Calculated properties

crystal; system; method; remark; result
otherwise Cl-terminated Si(001)-(2×1); reaction H2O(g) → OH* + H* (dissociative adsorption) at the two atoms of one dimer (bare Si and bare Si), cell area 2.36 nm²; r2SCAN+rVV10; its k-points omit Γ, so the gap may be too wide; "highest occupied level of the slab (before the step, relative to vacuum) -6.06 eV; lowest unoccupied level of the slab (before the step, relative to vacuum) -4.90 eV"
methylated a-SiO2 slab modeling SiOCH, bearing 2.8 Si-CH3 groups and 1.4 OH groups per nm²; full inhibitor layer of bis(dimethylamino)dimethylsilane (bound by SiMe2(NMe2)2 + H* → SiC4H12N* + C2H7N), 1.45 nm² supercell, coverage of 0.7 molecules/nm²; r2SCAN+rVV10; "another form might fill its gaps; one patch of a glass that a learned potential made; the slab may have a lower form"; "highest occupied level of the slab (relative to vacuum) -5.03 eV; lowest unoccupied level of the slab (relative to vacuum) -1.20 eV"
(0001)-oriented β-Si3N4 covered by NH2 and NH species at respective areal densities of 6.0 and 6.0 per nm²; etch step (*N)2(*NH)SiH + H2O(g) → (*N)2SiH(OH)···*NH2 (H2O adding across the Si-N back bond (to *NH)), cell area 1.50 nm²; r2SCAN+rVV10; -; "highest occupied level of the slab (before the step, relative to vacuum) -4.33 eV; lowest unoccupied level of the slab (before the step, relative to vacuum) -0.53 eV; change in the cell's outward dipole (at the transition state, from the surface before the step) -0.12 e Å"